Formula, Symmetry, System, Theory, Remark, Quadrupole coupling constant e²qQ/h of ⁷⁵As [MHz]
zinc-blende GaAs, F-43m, "Cr on Ga's site, charge 0, spin 3/2, about C3v symmetry, nucleus: As with 4 Ga at 2.45 Å, 6.25 Å from the atom with the most spin, mean of 3 alike", r2SCAN on HSE06 geometries, "rough, as it's sensitive to the k-mesh", 4.73